rhombohedral Ti3FeS6 in R-3, #148
functional: DFT-HSE06
remark: doubtful: it includes the strain energy of another functional's geometry
heat of formation: -1.23 eV atom⁻¹

orthorhombic Fe5Ge in Cmmm, #65
functional: DFT (LDA)
remark: doubtful: it includes the strain energy of another functional's geometry
heat of formation: 0.02 eV atom⁻¹

tetragonal MnRu2PdCo2 in P4mm, #99
functional: r2SCAN+rVV10
remark: not the ground state; doubtful: it relaxed to a cell whose proportions differ from the given one's by over 8%
heat of formation: 0.06 eV atom⁻¹

rhombohedral Hf4Cr3C2N5 in R3m, #160
functional: SevenNet-0 (machine-learned potential)
heat of formation: -1.02 eV atom⁻¹